Calculated properties

At the DFT-PBEsol level, monoclinic AlSc₅N₆ [C2/m, no. 12] shows a shear modulus (Hill average) of 162.5 GPa and a Young's modulus (Hill average) of 389.9 GPa. According to DFT-PBEsol, orthorhombic ordered Ga₀.₅Al₀.₅Sb₀.₂₅As₀.₇₅ [Fmm2, no. 42] (under 4 GPa pressure) has a calculated smallest direct gap of 0.815 eV.